Simulation summary

Within r2SCAN+rVV10, CdCu2GeTe2Se2 (space group C2, No. 5) is found to have a heat of formation of -0.29 eV atom⁻¹.
A (201)-oriented surface of Cu4CaP2 (space group P42/mnm, No. 136) was studied in r²SCAN, where its work function φ equals 4.18 eV.
Ti2CN (space group R-3m, No. 166) was studied in isotropic Eliashberg theory in r2SCAN, where its superconducting critical temperature T_c from the isotropic Eliashberg equations equals 2.0 K.
Ba3Ga3TaSi2O14 (space group P321) was studied in DD-RSH-CAM with spin-orbit coupling, where its calculated electronic band gap equals 7.53 eV.
Cu2Ni3Se8 (space group R-3m) was studied in r²SCAN, where its shear modulus G equals 11 GPa and its E-modulus equals 33 GPa.
Within r2SCAN+rVV10, CdAgF3 (space group Pnma, No. 62) is found to have an incompressibility of 79 GPa.
Sr4GeN4 (space group C2/c, No. 15) was studied in r2SCAN+rVV10, where its cell volume per atom equals 18.0 Å3/atom.
Cd2AgF5 (space group Cmcm, No. 63) was studied in r2SCAN0, where its total magnetic moment per atom equals 0.00 μ_B/atom.
Within r2SCAN, with independent particles, CoTaB2 (space group Pnma, No. 62) is found to have an imaginary part of the film's refractive index at 248 nm of 2.21 and a film n at 248 nm of 2.52.
defect chalcopyrite Al2ZnTe4 was studied in r²SCAN, where its high-frequency dielectric constant equals 7.25, its lowest optical phonon frequency at Γ equals 64 1/cm and its maximum zone-center phonon frequency with LO-TO splitting equals 335 1/cm.
Within Boltzmann equation in r2SCAN, Ga2SrP2 (space group R-3m, No. 166) is found to have a r2SCAN BTE coherent share of κ_lat at 300 K of 0.98 %, a κ_L,max/κ_L,min at 300 K (r2SCAN, BTE) of 1.18, a lowest directional κ_L at 300 K (r2SCAN, phonon BTE) of 9.88 W/m-K, an average frequency-normalised phonon linewidth at 300 K (Boltzmann transport, r2SCAN) of 1.06 % and a Tr(κ_L)/3 (r2SCAN, T = 300 K) of 11.0 W/m-K.
Within AMSET without the carriers' screening of phonons (r2SCAN's bands fitted to HSE06's, with spin-orbit coupling), MgSrK2Sb2 (space group Pmc21, No. 26) is found to have a Fröhlich scattering fraction for electrons in the impurity-free crystal at 600 K of 97 %, an n-type power factor anisotropy at 600 K (AMSET, best-axis peak over worst-axis value at the same doping) of 3.8, a peak n-type thermoelectric power factor S²σ at 600 K along the most favorable axis, from AMSET of 5.1 μW/(cm K²), a σ (AMSET, n_e = 10¹⁹ cm⁻³, T = 600 K) of 73 S/cm and an AMSET carrier mobility at an n-type doping level of 10¹⁹ cm⁻³ and T = 600 K of 45 cm²/(V s).
A (010)-oriented surface of MoBiO4 (space group P-1, No. 2) was studied in r²SCAN, where its specific surface energy equals 0.48 J/m².
ZnCd2S3 (space group Cc, No. 9) was studied in HSE, where its calculated direct band gap equals 2.44 eV.
Ti4LiO8 (space group Cm, No. 8) was studied in r²SCAN (remark: the magnetic order is undecided), where its total magnetic moment per atom equals 0.08 μ_B/atom.
Within PBE0, WSm3O6Cl3 (space group P63/m, No. 176) is found to have a density of 7.17 g/cc and an energy above the convex hull of competing phases of -24 meV atom⁻¹.
Within r²SCAN, a (010)-oriented surface of Ba3NaO (space group Amm2, No. 38) is found to have a specific surface energy of 0.22 J/m².
Within HSE, SnZrO4 (space group Cmmm, No. 65) is found to have a calculated direct band gap of 3.94 eV.
SnO2 (space group P-3m1) was studied in r2SCAN+rVV10, where its density equals 6.34 g/cc, its energy above the convex hull of competing phases equals 240 meV atom⁻¹ and its E_coh per atom equals 4.77 eV atom⁻¹. As measured, SnO2 (rutile, P42/mnm) has a cohesive energy of 330 kcal/mol, or 4.77 eV per atom. As measured, SnO2 (tetragonal, P42/mnm) has a density of 6.9 g/cm³.
Within r²SCAN, a (021)-oriented surface of Zn2NI (space group Pnma, No. 62) is found to have a specific surface energy of 0.55 J/m².
HgGeTeO6 (space group P312, No. 149) was studied in HSE, where its calculated direct band gap equals 3.28 eV, its density equals 7.41 g/cc and its energy above the convex hull of competing phases equals -22 meV atom⁻¹.
Within HSE, CdCu2SiSe3S (space group Cm, No. 8) (remark: without LO-TO splitting) is found to have a highest phonon wavenumber at q = 0 (without LO–TO splitting) of 478 1/cm.
Within Meep, on PBEsol, A15 SnNb3 (space group Pm-3n, No. 223) (gap: HSE06, wavelength: 193, period: 100, width: 30, height: 150) is found to have a wire-grid PER at 193 nm of 20.7 dB and a pass-axis transmittance of the wire grid at 193 nm of 33 %.
Within AMSET without the carriers' screening of phonons (r2SCAN's bands fitted to HSE06's, with spin-orbit coupling), Sb2TeSe2 (space group R-3m) is found to have a Seebeck coefficient calculated with AMSET at 600 K and an electron concentration of 10¹⁹ cm⁻³ of -257 μV/K, a 1/τ_POP (electrons, pure crystal, 600 K) of 66.5 per ps, a Fröhlich scattering fraction for electrons in the impurity-free crystal at 600 K of 90 % and a σ (AMSET, n_e = 10¹⁹ cm⁻³, T = 600 K) of 195 S/cm.